Within r2SCAN, an O atom (bonded to 2 In and 2 Zn; 3.45 Å from the defect) at interstitial H (charge -1; as H on metal; nearest metals Ga at 1.6 Å, Zn at 2.5 Å, Zn at 2.8 Å, Ga at 3.1 Å and Ga at 3.2 Å) in amorphous InGaZnO4 quenched at 270 K/ps (remark: not checked against measurements; a learned potential made the glass; usually not the lowest form at this charge; without the cell's charged background, about 0.2 eV higher per unit of positive charge; with the core hole its sign may differ) is found to have an initial-state O 1s binding-energy shift (relative to its element's mean in the defect-free film) of -0.03 eV and an initial-state O 1s binding-energy shift (relative to the same atom without the defect) of -0.08 eV.
An O atom (bonded to 2 In and 1 Ga; 3.87 Å from the defect) at an O vacancy (charge 0; the missing O was bonded to 2 In and 2 Zn; nearest metals In at 1.3 Å, In at 1.8 Å, Zn at 2.3 Å, Zn at 2.7 Å and Ga at 3.5 Å) in a-In–Ga–Zn–O with cation ratio In:Ga:Zn = 2:1:1 was studied in r2SCAN (remark: not checked against measurements; a learned potential made the glass; includes a lasting rearrangement of the glass; with the core hole its sign may differ), where its initial-state O 1s binding-energy shift (relative to its element's mean in the defect-free film) equals 0.09 eV and its initial-state O 1s binding-energy shift (relative to the same atom without the defect) equals -0.13 eV.
Within r2SCAN, an O atom (bonded to 2 In and 2 Zn; 3.04 Å from the defect) at an O vacancy holding two H (charge +2; as one H on metal and a hydroxyl; the missing O was bonded to 1 In, 1 Ga and 2 Zn; nearest metals Zn at 1.7 Å, Ga at 2.0 Å, Zn at 2.1 Å, In at 3.0 Å and Ga at 3.4 Å) in a-In–Ga–Zn–O with cation ratio In:Ga:Zn = 3:1:2 (remark: not checked against measurements; a learned potential made the glass; includes a lasting rearrangement of the glass; without the cell's charged background, about 0.2 eV higher per unit of positive charge; with the core hole its sign may differ) is found to have an initial-state O 1s binding-energy shift (relative to its element's mean in the defect-free film) of 0.69 eV and an initial-state O 1s binding-energy shift (relative to the same atom without the defect) of 0.09 eV.
Within r2SCAN, an O atom (bonded to 3 In and 1 Zn; 2.95 Å from the defect) at an O vacancy (charge 0; the missing O was bonded to 1 In and 3 Zn; nearest metals In at 1.5 Å, Zn at 1.8 Å, Zn at 1.9 Å, Zn at 2.6 Å and Zn at 3.0 Å) in a-In–Ga–Zn–O with cation ratio In:Ga:Zn = 5:1:6 (remark: not checked against measurements; a learned potential made the glass; with the core hole its sign may differ) is found to have an initial-state O 1s binding-energy shift (relative to its element's mean in the defect-free film) of 0.03 eV and an initial-state O 1s binding-energy shift (relative to the same atom without the defect) of 0.01 eV.
Within r2SCAN, an O atom (neighbours Ga at 1.83 Å (which has 5 O), Ga at 1.88 Å (5 O), Zn at 1.93 Å (5 O); 3.88 Å from the defect) at interstitial H (charge -1; as H on metal; nearest metals Zn at 1.6 Å, Ga at 2.2 Å, Ga at 2.4 Å, Ga at 2.9 Å and Ga at 3.0 Å) in amorphous Ga-Zn oxide (Ga:Zn = 1:1) (remark: not checked against measurements; a learned potential made the glass; usually not the lowest form at this charge; without the cell's charged background, about 0.2 eV higher per unit of positive charge; with the core hole its sign may differ) is found to have an initial-state O 1s binding-energy shift (relative to its element's mean in the defect-free film) of -1.00 eV and an initial-state O 1s binding-energy shift (relative to the same atom without the defect) of -0.25 eV.
Within r2SCAN, an O atom (bonded to 1 In, 1 Ga and 1 Zn; 2.85 Å from the defect) at interstitial H (charge -1; as H on metal; nearest metals Ga at 1.7 Å, Zn at 1.7 Å, In at 3.0 Å, Ga at 3.0 Å and In at 3.2 Å) in a-In–Ga–Zn–O with cation ratio In:Ga:Zn = 2:2:1 (remark: not checked against measurements; a learned potential made the glass; usually not the lowest form at this charge; includes a lasting rearrangement of the glass; without the cell's charged background, about 0.2 eV higher per unit of positive charge; with the core hole its sign may differ) is found to have an initial-state O 1s binding-energy shift (relative to its element's mean in the defect-free film) of -0.42 eV and an initial-state O 1s binding-energy shift (relative to the same atom without the defect) of -0.27 eV.
Within r2SCAN, an O atom (bonded to 2 Ga and 1 Zn; to 1 In, 1 Ga and 1 Zn without the defect; 2.31 Å from the defect) at interstitial H (charge -1; as H on metal; nearest metals In at 1.7 Å, Zn at 1.9 Å, Ga at 2.3 Å, Ga at 2.9 Å and In at 3.3 Å) in a-In–Ga–Zn–O with cation ratio In:Ga:Zn = 1:3:2 (remark: not checked against measurements; a learned potential made the glass; usually not the lowest form at this charge; without the cell's charged background, about 0.2 eV higher per unit of positive charge; with the core hole its sign may differ) is found to have an initial-state O 1s binding-energy shift (relative to its element's mean in the defect-free film) of -0.56 eV and an initial-state O 1s binding-energy shift (relative to the same atom without the defect) of -0.51 eV.
Within r2SCAN, an O atom (bonded to 3 In and 1 Ga; 3.53 Å from the defect) at interstitial H (charge -1; as H on metal; nearest metals In at 1.8 Å, In at 2.1 Å, In at 2.8 Å, In at 2.8 Å and In at 2.8 Å) in a-In–Ga–Zn–O with cation ratio In:Ga:Zn = 10:1:1 (remark: not checked against measurements; a learned potential made the glass; usually not the lowest form at this charge; without the cell's charged background, about 0.2 eV higher per unit of positive charge; with the core hole its sign may differ) is found to have an initial-state O 1s binding-energy shift (relative to its element's mean in the defect-free film) of 0.24 eV and an initial-state O 1s binding-energy shift (relative to the same atom without the defect) of -0.21 eV.
An O atom (bonded to 2 In and 1 Ga; 3.23 Å from the defect) at interstitial H (charge +1; as a hydroxyl; nearest metals Ga at 2.5 Å, Zn at 2.5 Å, In at 3.0 Å, Ga at 3.4 Å and In at 3.4 Å) in a-In–Ga–Zn–O with cation ratio In:Ga:Zn = 1:4:1 was studied in r2SCAN (remark: not checked against measurements; a learned potential made the glass; without the cell's charged background, about 0.2 eV higher per unit of positive charge; with the core hole its sign may differ), where its initial-state O 1s binding-energy shift (relative to its element's mean in the defect-free film) equals 0.19 eV and its initial-state O 1s binding-energy shift (relative to the same atom without the defect) equals 0.11 eV.
An O atom (bonded to 3 In; 3.03 Å from the defect) at an O vacancy holding two H (charge +2; as one H on metal and a hydroxyl; the missing O was bonded to 3 In; nearest metals In at 1.8 Å, In at 2.5 Å, In at 2.7 Å, Zn at 3.3 Å and In at 3.5 Å) in a-In–Ga–Zn–O with cation ratio In:Ga:Zn = 3:1:1 was studied in r2SCAN (remark: not checked against measurements; a learned potential made the glass; without the cell's charged background, about 0.2 eV higher per unit of positive charge; with the core hole its sign may differ), where its initial-state O 1s binding-energy shift (relative to its element's mean in the defect-free film) equals -0.24 eV and its initial-state O 1s binding-energy shift (relative to the same atom without the defect) equals -0.12 eV.
Within r2SCAN, an O atom (bonded to 2 In and 1 Ga; 3.63 Å from the defect) at an O vacancy (charge 0; the missing O was bonded to 3 In; nearest metals In at 1.5 Å, In at 2.1 Å, In at 2.5 Å, Zn at 2.8 Å and Zn at 3.3 Å) in a-In–Ga–Zn–O with cation ratio In:Ga:Zn = 4:2:3 (remark: not checked against measurements; a learned potential made the glass; with the core hole its sign may differ) is found to have an initial-state O 1s binding-energy shift (relative to its element's mean in the defect-free film) of -0.14 eV and an initial-state O 1s binding-energy shift (relative to the same atom without the defect) of -0.12 eV.
Within r2SCAN, an O atom (bonded to 1 Ga and 3 Zn; 3.97 Å from the defect) at an O vacancy holding one H (charge +1; as H on metal; the missing O was bonded to 4 Zn; nearest metals Zn at 1.9 Å, Zn at 2.1 Å, Zn at 2.4 Å, Zn at 2.8 Å and Zn at 2.9 Å) in amorphous In-Ga-Zn oxide (In:Ga:Zn = 1:1:4) (remark: not checked against measurements; a learned potential made the glass; without the cell's charged background, about 0.2 eV higher per unit of positive charge; with the core hole its sign may differ) is found to have an initial-state O 1s binding-energy shift (relative to its element's mean in the defect-free film) of 0.67 eV and an initial-state O 1s binding-energy shift (relative to the same atom without the defect) of 0.02 eV.
Within r2SCAN, an O atom (bonded to 1 In and 2 Ga; 3.32 Å from the defect) at an O vacancy (charge 0; the missing O was bonded to 3 Ga; nearest metals Ga at 1.5 Å, Ga at 1.8 Å, Ga at 2.1 Å, Ga at 3.2 Å and Ga at 3.5 Å) in a-InGaO (In:Ga = 1:5) (remark: not checked against measurements; a learned potential made the glass; with the core hole its sign may differ) is found to have an initial-state O 1s binding-energy shift (relative to its element's mean in the defect-free film) of -0.32 eV and an initial-state O 1s binding-energy shift (relative to the same atom without the defect) of 0.00 eV.
Within r2SCAN, an O atom (bonded to 2 In and 2 Zn; 3.82 Å from the defect) at interstitial H (charge -1; as H on metal; nearest metals Zn at 1.7 Å, Zn at 1.8 Å, In at 2.8 Å, Zn at 2.9 Å and Zn at 3.1 Å) in amorphous In-Zn oxide (In:Zn = 1:1) (remark: not checked against measurements; a learned potential made the glass; usually not the lowest form at this charge; without the cell's charged background, about 0.2 eV higher per unit of positive charge; with the core hole its sign may differ) is found to have an initial-state O 1s binding-energy shift (relative to its element's mean in the defect-free film) of -0.59 eV and an initial-state O 1s binding-energy shift (relative to the same atom without the defect) of -0.16 eV.
An O atom (bonded to 2 In and 1 Zn; 2.57 Å from the defect) at an O vacancy (charge 0; the missing O was bonded to 3 In and 1 Zn; nearest metals In at 1.2 Å, Zn at 2.1 Å, In at 2.3 Å, In at 3.1 Å and In at 3.2 Å) in a-InZnO (In:Zn = 1:2) was studied in r2SCAN (remark: not checked against measurements; a learned potential made the glass; the structure isn't a minimum in HSE06; with the core hole its sign may differ), where its initial-state O 1s binding-energy shift (relative to its element's mean in the defect-free film) equals -0.29 eV and its initial-state O 1s binding-energy shift (relative to the same atom without the defect) equals 0.17 eV.
An O atom (bonded to 4 In; 3.79 Å from the defect) at an O vacancy holding one H (charge +1; as H on metal; the missing O was bonded to 4 In; nearest metals In at 2.0 Å, In at 2.4 Å, In at 2.5 Å, In at 2.6 Å and In at 3.2 Å) in a-InGaO (In:Ga = 3:1) was studied in r2SCAN (remark: not checked against measurements; a learned potential made the glass; without the cell's charged background, about 0.2 eV higher per unit of positive charge; with the core hole its sign may differ), where its initial-state O 1s binding-energy shift (relative to its element's mean in the defect-free film) equals -0.41 eV and its initial-state O 1s binding-energy shift (relative to the same atom without the defect) equals 0.06 eV.
An O atom (bonded to 4 In; 2.99 Å from the defect) at interstitial H (charge -1; as H on metal; nearest metals In at 1.9 Å, In at 1.9 Å, In at 2.6 Å, In at 2.6 Å and In at 3.8 Å) in amorphous-phase In2O3 was studied in r2SCAN (remark: not checked against measurements; a learned potential made the glass; usually not the lowest form at this charge; without the cell's charged background, about 0.2 eV higher per unit of positive charge; with the core hole its sign may differ), where its initial-state O 1s binding-energy shift (relative to its element's mean in the defect-free film) equals 0.12 eV and its initial-state O 1s binding-energy shift (relative to the same atom without the defect) equals 0.04 eV.
Within r2SCAN, an O atom (bonded to 1 Ga and 2 Zn; 3.54 Å from the defect) at an O vacancy (charge 0; the missing O was bonded to 2 Ga and 1 Zn; nearest metals Ga at 1.5 Å, Ga at 1.6 Å, Zn at 2.0 Å, Zn at 2.7 Å and Zn at 3.6 Å) in amorphous Ga-Zn oxide (Ga:Zn = 1:2) (remark: not checked against measurements; a learned potential made the glass; with the core hole its sign may differ) is found to have an initial-state O 1s binding-energy shift (relative to its element's mean in the defect-free film) of -0.22 eV and an initial-state O 1s binding-energy shift (relative to the same atom without the defect) of 0.04 eV.
An O atom (neighbours Ga at 1.87 Å (which has 5 O), In at 2.08 Å (6 O), In at 2.14 Å (5 O); 2.56 Å from the defect) at an O vacancy (charge 0; the missing O was bonded to 3 In and 1 Zn; nearest metals In at 1.7 Å, In at 2.1 Å, Zn at 2.3 Å, In at 2.4 Å and Zn at 3.3 Å) in a-In–Ga–Zn–O with cation ratio In:Ga:Zn = 4:1:1 was studied in r2SCAN (remark: not checked against measurements; a learned potential made the glass; it may ionize in a larger cell; with the core hole its sign may differ), where its initial-state O 1s binding-energy shift (relative to its element's mean in the defect-free film) equals 0.28 eV and its initial-state O 1s binding-energy shift (relative to the same atom without the defect) equals 0.29 eV.
An O atom (bonded to 1 In and 2 Ga; 3.87 Å from the defect) at an O vacancy holding one H (charge +1; as H on metal; the missing O was bonded to 3 In; nearest metals In at 2.0 Å, In at 2.1 Å, In at 2.5 Å, Ga at 3.2 Å and In at 3.5 Å) in a-InGaO (In:Ga = 1:1) was studied in r2SCAN (remark: not checked against measurements; a learned potential made the glass; without the cell's charged background, about 0.2 eV higher per unit of positive charge; with the core hole its sign may differ), where its initial-state O 1s binding-energy shift (relative to its element's mean in the defect-free film) equals 0.11 eV and its initial-state O 1s binding-energy shift (relative to the same atom without the defect) equals 0.22 eV.
Within r2SCAN, an O atom (bonded to 3 In and 1 Ga; to 2 In and 1 Ga without the defect; 2.98 Å from the defect) at an O vacancy (charge 0; the missing O was bonded to 3 In and 1 Ga; nearest metals In at 2.0 Å, In at 2.1 Å, In at 2.3 Å, Ga at 2.6 Å and In at 3.5 Å) in amorphous In-Ga-Zn oxide (In:Ga:Zn = 5:1:3) (remark: not checked against measurements; a learned potential made the glass; it may ionize in a larger cell; with the core hole its sign may differ) is found to have an initial-state O 1s binding-energy shift (relative to its element's mean in the defect-free film) of -0.17 eV and an initial-state O 1s binding-energy shift (relative to the same atom without the defect) of -0.12 eV.
Within r2SCAN, an O atom (bonded to 1 Ga and 3 Zn; 2.75 Å from the defect) at interstitial H (charge -1; as a hydroxyl; nearest metals Ga at 2.4 Å, Zn at 2.5 Å, Zn at 2.6 Å, Zn at 2.7 Å and Ga at 2.9 Å) in a-In–Ga–Zn–O with cation ratio In:Ga:Zn = 1:3:6 (remark: not checked against measurements; a learned potential made the glass; metals trap two of the electrons, and in HSE06 such forms are almost never as stable as charge +1; includes a lasting rearrangement of the glass; without the cell's charged background, about 0.2 eV higher per unit of positive charge; with the core hole its sign may differ) is found to have an initial-state O 1s binding-energy shift (relative to its element's mean in the defect-free film) of 0.31 eV and an initial-state O 1s binding-energy shift (relative to the same atom without the defect) of -0.24 eV.
An O atom (bonded to 3 Ga; 3.19 Å from the defect) at an O vacancy holding one H (charge -1; as H on metal; the missing O was bonded to 3 Ga; nearest metals Ga at 1.6 Å, Ga at 1.9 Å, Ga at 2.4 Å, Ga at 3.2 Å and Ga at 3.5 Å) in amorphous Ga2O3 was studied in r2SCAN (remark: not checked against measurements; a learned potential made the glass; metals trap two of the electrons, and in HSE06 such forms are almost never as stable as charge +1; without the cell's charged background, about 0.2 eV higher per unit of positive charge; with the core hole its sign may differ), where its initial-state O 1s binding-energy shift (relative to its element's mean in the defect-free film) equals -0.33 eV and its initial-state O 1s binding-energy shift (relative to the same atom without the defect) equals 0.04 eV.
Within r2SCAN, an O atom (bonded to 1 Ga and 2 Zn; to 2 Ga and 2 Zn without the defect; 2.58 Å from the defect) at an O vacancy holding one H (charge +1; as H on metal; the missing O was bonded to 2 Ga and 2 Zn; nearest metals Ga at 1.9 Å, Zn at 2.0 Å, Zn at 2.3 Å, Ga at 2.4 Å and Ga at 3.2 Å) in amorphous Ga-Zn oxide (Ga:Zn = 5:1) (remark: not checked against measurements; a learned potential made the glass; without the cell's charged background, about 0.2 eV higher per unit of positive charge; with the core hole its sign may differ) is found to have an initial-state O 1s binding-energy shift (relative to its element's mean in the defect-free film) of -0.78 eV and an initial-state O 1s binding-energy shift (relative to the same atom without the defect) of -0.24 eV.
An O atom (bonded to 2 In and 1 Zn; to 2 In and 2 Zn without the defect; 1.64 Å from the defect) at interstitial H (charge -1; as a hydroxyl; nearest metals In at 2.5 Å, In at 2.6 Å, Zn at 2.6 Å, Zn at 2.8 Å and In at 2.9 Å) in a-In–Ga–Zn–O with cation ratio In:Ga:Zn = 1:1:2 was studied in r2SCAN (remark: not checked against measurements; a learned potential made the glass; metals trap two of the electrons, and in HSE06 such forms are almost never as stable as charge +1; without the cell's charged background, about 0.2 eV higher per unit of positive charge; with the core hole its sign may differ), where its initial-state O 1s binding-energy shift (relative to its element's mean in the defect-free film) equals -0.49 eV and its initial-state O 1s binding-energy shift (relative to the same atom without the defect) equals -0.18 eV.
Within r2SCAN, an O atom (bonded to 3 Ga; 3.42 Å from the defect) at an O vacancy holding two H (charge +2; as one H on metal and a hydroxyl; the missing O was bonded to 1 In, 2 Ga and 1 Zn; nearest metals Ga at 1.7 Å, Ga at 2.2 Å, In at 2.4 Å, Zn at 2.5 Å and Zn at 3.6 Å) in a-In–Ga–Zn–O with cation ratio In:Ga:Zn = 1:2:1 (remark: not checked against measurements; a learned potential made the glass; without the cell's charged background, about 0.2 eV higher per unit of positive charge; with the core hole its sign may differ) is found to have an initial-state O 1s binding-energy shift (relative to its element's mean in the defect-free film) of 0.34 eV and an initial-state O 1s binding-energy shift (relative to the same atom without the defect) of 0.47 eV.
An O atom (bonded to 2 In and 1 Ga; 3.68 Å from the defect) at an O vacancy (charge 0; the missing O was bonded to 2 In, 1 Ga and 1 Zn; nearest metals Ga at 1.6 Å, In at 1.7 Å, Zn at 2.1 Å, In at 2.5 Å and In at 3.5 Å) in a-In–Ga–Zn–O with cation ratio In:Ga:Zn = 2:3:1 was studied in r2SCAN (remark: not checked against measurements; a learned potential made the glass; with the core hole its sign may differ), where its initial-state O 1s binding-energy shift (relative to its element's mean in the defect-free film) equals 0.06 eV and its initial-state O 1s binding-energy shift (relative to the same atom without the defect) equals 0.00 eV.